In3S4 [I41/amd], Sn substituting for In (6-fold site), 1 in 12 by r2SCAN → electronic density of states near the Fermi level (within about 0.4 eV) 0.254 states/eV per atom
CrRh8, (100) slab, film thickness ~8 Å, {110}-oriented with respect to the parent cubic axes, Ir in place of the outermost Rh by PBEsol → electronic density of states near the Fermi level (within about 0.2 eV) 1.266 states/eV per atom
Cu2ZnSiS4 (copper zinc silicon sulfide) [Pmn21], Bi_{Si} center, on 1 of 4 sublattice sites by LDA (remark: doubtful: the moment doesn't fit the electron count, so bands are partly filled on this k-mesh) → total magnetization of the cell 0.840 μ_B, largest local magnetic moment (spin contribution) 0.140 μ_B
LaSn [Cmcm], (001) surface, 8.8 Å film by TM (remark: doubtful: it includes the strain energy of another functional's geometry) → surface energy γ 1.02 J m⁻²
Ba2Ni2As2N [P-1] by r2SCAN → volume per atom 21.1 Å3/atom
FrCrN2 [Fd-3m], Ta_{Cr} center, on 1 of 8 sublattice sites by r2SCAN+rVV10 → substitution energy E_sub -1.58 eV
YSc2WHf3N8 [C2/m] by PBEsol → computed energy band gap 0.00 eV
Zr8Au [I4/mmm] by HSE06 (remark: doubtful: it includes the strain energy of another functional's geometry) → formation energy per atom -0.04 eV atom⁻¹
BaZn(110) slab [Pm-3m], 22.6 Å thick by vdW-DF-cx → electronic density of states near the Fermi level (within about 0.2 eV) 0.753 states/eV per atom
CuZnOS(11-20) slab [P3m1], 8.3 Å thick by r2SCAN (remark: doubtful: it includes the strain energy of another functional's geometry) → surface energy γ 0.59 J m⁻²
HfRu2Ge(110) slab [Fm-3m], 4.4 Å thick by r2SCAN → avg. NN distance rNN 2.582 Å, vertical distance between the film's topmost and bottommost nuclei 2.399 Å, minimum interatomic distance 2.572 Å
Ca2YZn3 [P4/mmm] by LDA → electronic density of states near the Fermi level (within about 0.2 eV) 0.741 states/eV per atom
La2Lu2Co2Sn5 [Cm] by r2SCAN → electronic density of states near the Fermi level (within about 0.4 eV) 0.616 states/eV per atom, mixing energy relative to Lu4Co2Sn5 and La4Co2Sn5 in the C2/m structure 26.83 meV/atom
Pb3Sn3SeTe5 [P2/m] by r2SCAN → a 7.844 Å, cell parameter along the b axis 4.518 Å, c 11.09 Å, density 7.159 g/cm³, avg. NN distance rNN 3.168 Å, β (conventional cell) 90.22 deg
MgPd2Cu [Fm-3m] by vdW-DF3-opt2 → electronic density of states near the Fermi level (within about 0.2 eV) 0.180 states/eV per atom, average electron speed at the Fermi level 9.563 10⁵ m/s
LaIr2Si2 [P4/nmm] by PBEsol → electronic density of states near the Fermi level (within about 0.4 eV) 0.544 states/eV per atom
Y7Pt2Se2(010) slab [Imm2], 15.1 Å thick by HSE12 → electronic density of states near the Fermi level (within about 0.2 eV) 0.609 states/eV per atom
TiMn2S6 [C2/m], sheet, 1 layer by r2SCAN+rVV10 → magnetic moment per atom 0.67 μ_B/atom
BeCdPb2As4 [I-42m] by PBEsol → volume per atom 26.0 Å3/atom
Ta3RuSe8 [Cm], Ta_{i} (q = 0) center, 24-site supercell by optB88-vdW → electronic density of states near the Fermi level (within about 0.4 eV) 0.429 states/eV per atom
Ba2P7I [P21/m], V_{Ba} (q = 0) center (next to 1 I and 10 P), 40-atom supercell, referenced to the pure elements by LDA (remark: doubtful: it includes the strain energy of another functional's geometry) → ΔEf 6.13 eV
Ba6Pt2Au [P-31m], neutral Pt vacancy, 27-atom cell, from the pure elements by HSE06 (remark: doubtful: it includes the strain energy of another functional's geometry) → ΔEf 2.03 eV
BaLaCuSe3 [Pnma], Sr_{La} center, on 1 of 8 sublattice sites by HSE06 → computed largest eigenvalue gap in the neighborhood of the Fermi level 1.951 eV, computed electronic gap between occupied and empty levels 0.000 eV
BaLu2NiO5 [Immm] by PBEsol+SOC → electronic density of states near the Fermi level (within about 0.4 eV) 0.260 states/eV per atom, largest local magnetic moment (spin contribution) 1.075 μ_B, maximum absolute m_orb over all atomic sites 0.090 μ_B
Co2NiAl3 [P4/mmm], V_{Al} (q = 0) center (next to 4 Co and 4 Ni), 24-atom supercell, referenced to the pure elements by PET-OMat-S (machine-learned potential) → ΔEf 2.64 eV
SrPdNiZn [R3m], Zn_{Pd} (q = 0) center, 32-site supercell by optPBE-vdW → electronic density of states near the Fermi level (within about 0.4 eV) 0.514 states/eV per atom
Cs2Li2ZrSe4 [C222] by HSE06 → computed largest eigenvalue gap in the neighborhood of the Fermi level 3.415 eV, computed electronic gap between occupied and empty levels 3.415 eV
Hf2TeS3Cl4 [Cm] by r2SCAN+D3(BJ) → photon energy at which the absorption coefficient reaches 10 μm⁻¹ 3.325 eV, reflectivity at 589 nm 20.87 %, n at 589 nm 2.636, k at 589 nm 0.324, n at 193 nm 1.863, k at 193 nm 1.099
delta-AuSn, gold-site vanadium, on 1 of 16 sublattice sites by r2SCAN → spin polarisation in the vicinity of the Fermi level 4.37 %, largest local magnetic moment (spin contribution) 2.620 μ_B
MgFe6P4 [P-6m2], neutral Fe vacancy (4-fold site), 33-atom cell, from the pure elements by HSE06 (remark: doubtful: it includes the strain energy of another functional's geometry) → ΔEf 0.21 eV
MgPd5Al4 [P4/mmm] by PET-MAD-S 1.6 (machine-learned potential) → volume per atom 14.6 Å3/atom
Pd5Ni7 [C2/m], (100) surface, 11.7 Å film by PBEsol → surface energy γ 1.98 J m⁻²